First-principles data

With HSE06 on r2SCAN+rVV10 geometries, we obtain for layered hexagonal (held flat) GaN with P on 4.17% of the anion sites (relaxed lattice, Ga48P2N46 simulation cell) (remark: not checked against measurements) an energy above the wurtzite phase of 509.4 meV per formula unit.

With DD-r2SCAN, we obtain for an O interstitial (O(i)) in magnesium oxide (MgO) (Fm-3m, cubic) (net spin moment: 0 μB for charge 0, 1 μB for charge -1) (remark: a lower electronic state was found; one charge is never the lowest (negative U); such values missed their lab check) a relaxation energy in charge state 0, from the equilibrium geometry of charge state -1 of 3.41 eV, a Huang–Rhys factor S for relaxation in charge state 0 from the geometry of charge state -1 of 31, an accepting-mode phonon energy ħΩ for charge state 0, along the 0/-1 configuration coordinate of 116 meV, an accepting-mode phonon energy ħΩ for charge state -1, along the 0/-1 configuration coordinate of 77 meV and an emission bandwidth at 0 K for hole capture by a center of charge -1 of 0.98 eV.

Calculations on Ca incorporated on the Al sublattice neighboring Cl incorporated on the O sublattice (Ca(Al)–Cl(O)) in corundum (alumina) (charge +2, spin 1, about C1 symmetry, nucleus: Ca with 7 O at 2.09 to 2.84 Å and 1 Cl at 2.50 Å, part of the defect, 4.04 Å from the atom with the most spin) with r2SCAN on HSE06 geometries yield a ⁴³Ca quadrupolar coupling constant C_Q of -3.91 MHz and a site spin magnetisation (Voronoi-cell integration) of 0.031 electrons.

With HSE06 hybrid DFT, we obtain for N incorporated on the O sublattice (N(O)) in alpha-quartz germanium dioxide (P3121, trigonal) (net spin moment: 1 μB for charge 0, 0 μB for charge -1) (remark: such energies were too low in their lab check) a vertical emission energy for radiative capture of an electron by the defect in charge state 0 of 0.89 eV, a Franck-Condon photoionization energy for electron release from charge -1 of 3.18 eV, a classical (Franck-Condon) emission energy for radiative hole capture at charge -1 of 2.41 eV and a Franck-Condon photoionization energy for hole release from charge 0 of 4.69 eV.

Calculations on an O atom (neighbours In at 2.11 Å (which has 6 O), In at 2.14 Å (6 O), In at 2.18 Å (6 O), In at 2.43 Å (7 O), Zn at 2.49 Å (5 O)) in amorphous In-Ga-Zn oxide (In:Ga:Zn = 3:1:2) (defect-free, quenched sample 6, 1 eV broadening, energy scale calibrated to ZnO's measured peak) with r2SCAN with half a core hole (remark: not checked against measurements; a learned potential made the glass) yield a X-ray absorption cross-section σ at O K-edge peak 1 of 2 of 1.04 Mb and a X-ray absorption cross-section σ at the 2nd of 2 O K-edge peaks of 1.08 Mb.

Calculations on TiBr4* dissociation to TiBr3* + Br* over I-precovered (5.9 nm⁻²), Si-terminated C54-TiSi2(111) (surface cell area 1.36 nm²) with rev-vdW-DF2 (remark: this method missed its lab check on clean surfaces' barriers; the layer has a lower arrangement that the search missed; the layer rearranges into a higher form than its reference, and a lower one may exist; only an estimate, as no saddle converged) yield a barrier height from the adsorbed reactant to the transition state of 0.32 eV.

With HSE06 on r2SCAN geometries, we obtain for a Zn atom (bonded to 4 O at 1.92 to 2.16 Å) in amorphous In-Zn oxide (In:Zn = 1:2) (defect-free, quenched sample 4) (remark: such values missed their lab check; a learned potential made the glass) a QCC C_Q for Zn-67 of 26.5 MHz.

With r2SCAN+rVV10, we obtain for the reaction Al-N + NH3 → Al-NH2 + H-N of one molecule with one Al-N bond in Al3O3N in the amorphous state (at one 1.88 Å bond picked for a low transition state and for a low product, with the attacked Al bonded to 4 O and 1 N, and the leaving N to 4 Al at angles of 89°, 109° and 110° to the bond, before the molecule comes) (remark: a learned potential made the glass) a Bader charge on the attacked Al atom of 2.49 e and an AIM charge on the departing nitrogen atom of -2.37 e.

Calculations on the H2* → 2H* step on Ru(0001) precovered with hexafluoroacetylacetonate (hfac) at 1.9 per nm² (1.59 nm² cell, hfac: hexafluoroacetylacetonate) with rev-vdW-DF2 (remark: not checked against measurements) yield a Δ_rE for separately adsorbed species of -0.82 eV.

With r2SCAN molecular dynamics, we obtain for one impact of a neutral 15 eV Ar atom on H-Si(100)(2×1) with one Si-H bond on each dimer atom (normal incidence, b = 1.92 Å and 0.14 Å to Si atoms at 1.2 Å and 2.5 Å below the top respectively, T_s = 0 K, depth counted from the highest atom of the host, positive below) (remark: one trajectory, not a mean) a projectile depth after 48.3 fs of 0.81 Å, a projectile depth after 63.7 fs of 1.15 Å, a projectile depth after 147.3 fs of 1.00 Å, a projectile depth after 272.7 fs of 0.23 Å, a projectile depth after 389.3 fs of -1.41 Å and a projectile depth after 457.5 fs of -2.64 Å.

Calculations on Be interstitial migration in niobium carbide (NbC) (Fm-3m, cubic) with optB86b-vdW on r2SCAN geometries (remark: not checked against measurements) yield an activation energy for migration in three dimensions of 2.14 eV and a solution energy at the highest saddle point, relative to bulk Be of 4.93 eV.

With HSE06 hybrid DFT, we obtain for Ta on Ga's site in β-Ga2O3 (C2/m) (charge +1, spin 1/2, on the Ga site with 6 O at a mean 2.00 Å, about Cs symmetry, nucleus: Ta with 6 O at 1.97 to 2.14 Å, part of the defect and with the most spin) (remark: sensitive to the k-mesh) a site spin magnetisation (Voronoi-cell integration) of 0.724 electrons, a l = 0 projected spin population in the atom's PAW sphere of 0.152 electrons, an integrated p spin density inside the atomic PAW sphere of 0.001 electrons, a d contribution to the site's PAW-sphere spin magnetisation of 0.713 electrons and a f component of the site's PAW-sphere spin magnetisation of 0.001 electrons.